First-principles data

Task: estimate the r²SCAN result for the lithium calcium nickel sulfide Li2CaNiS3 (#160).
Answer: volume 16.9 Å³ per atom

Task: estimate the r²SCAN result for the (11-20) facet of θ-tantalum nitride (#187).
Answer: surface energy 3.48 J/m²

Task: estimate the r²SCAN result for Fe2Al3 intermetallic (#139).
Answer: largest atomic moment 1.23 μB, magnetisation 0.00 T, size of the spin polarisation at Fermi level 0.00 % and lead of parallel spins over the best other order -76.5 meV per magnetic atom

Task: estimate the r²SCAN result for the (321) facet of LuMn2Al4 intermetallic (#139).
Answer: surface energy 1.55 J/m²

Task: estimate the r²SCAN result for K2Na3B3 (P-3m1).
Answer: density 1.07 g/cm³, energy above competing phases 262 meV/atom, cohesive energy 2.73 eV/atom and states at Fermi level 0.43 per eV per atom

Q: What does r²SCAN give for the scandium tantalum germanide ScTa6Ge (#129)?
A: The formation energy is -0.17 eV per atom.

Q: What does r²SCAN+rVV10 give for InGaSe2 (Pm)?
A: The formation energy is -0.65 eV per atom.

Task: estimate the r²SCAN result for the neodymium iron silicide NdFeSi (#129).
Answer: shear modulus 39 GPa and Young's modulus 101 GPa

Q: What does r²SCAN+U give for the lanthanum cobalt aluminum oxide LaCo2AlO5 (#1)?
A: The density is 6.21 g/cm³ and the energy above competing phases is 54 meV/atom.

Q: What does r²SCAN give for AgScS2 (I41md)?
A: The formation energy is -1.38 eV per atom.

Task: estimate the r²SCAN+U result for the francium manganese chloride Fr4MnCl6 (#167).
Answer: shear modulus 8 GPa and Young's modulus 20 GPa

Task: estimate the G0W0@HSE06 with spin-orbit coupling result for K2ZnSn intermetallic (#194) (start: HSE06).
Answer: margin of the class by G0W0 0.04 eV and inversion energy by G0W0 (negative if inverted) 0.04 eV

Q: What does r²SCAN+U give for the copper iron scandium oxide CuFeSc2O6 (#38)?
A: The net magnetic moment is 0.00 μB per atom.

Task: estimate the r²SCAN result for V9InSn2 intermetallic (#63).
Answer: shear modulus 62 GPa and Young's modulus 160 GPa

Task: estimate the r²SCAN result for the (110) surface of Ta2NiC2 (I4/mmm) (no spin).
Answer: work function 4.09 eV

Task: estimate the r²SCAN+rVV10 result for the lead platinum selenide PbPtSe (#198).
Answer: net magnetic moment 0.00 μB per atom

Task: estimate the r²SCAN result for the yttrium tantalum nitride YTa3N6 (#139).
Answer: net magnetic moment 0.00 μB per atom

Task: estimate the r²SCAN+U result for the lanthanum copper molybdenum oxide La4Cu3MoO12 (#11).
Answer: theoretical least direct gap 1.54 eV

Task: estimate the r²SCAN result for Sr2Fe2As3P (Pm).
Answer: formation energy -0.79 eV per atom

Q: What does r²SCAN give for the (010) facet of magnesium metaborate (#56)?
A: The ionization potential is 7.30 eV.

Task: estimate the r²SCAN result for MgHfIrAl intermetallic (#216).
Answer: formation energy -0.72 eV per atom

Task: estimate the r²SCAN result for the (110) facet of NbWMn2 intermetallic (#225) (no spin).
Answer: surface energy 2.75 J/m²

Q: What does r²SCAN give for Ni3CuAl4 intermetallic (#123)?
A: The net magnetic moment is 0.00 μB per atom.

Task: estimate the r²SCAN result for the (001) facet of Ca4Y4Mn2Fe3Zr3O24 (#9) (remark: may be polar).
Answer: surface energy 1.44 J/m²